[DFT (r2SCAN)] zirconium titanium nitride ZrTiN2 (space group Pmmn, orthorhombic), (010) facet, 8.8 Å thick layer (remark: doubtful: it includes the strain energy of another functional's geometry): surface energy = 1.46 J/m^2
[DFT (LDA)] Al5As3PSb (11-20) (space group R3m, rhombohedral), 6.1 Å thick layer (remark: doubtful: it includes the strain energy of another functional's geometry): surface energy = 0.89 J/m^2
[PET-MAD-S 1.6 (machine-learned potential)] zirconium vanadium phosphide ZrVP (space group Pnma, orthorhombic), (001) facet, 11.7 Å thick layer: surface energy = 2.44 J/m^2
[DFT (LDA)] B20 MnSi (001) (space group P2_13, cubic), 11.2 Å thick layer (remark: doubtful: it includes the strain energy of another functional's geometry): surface energy = 2.77 J/m^2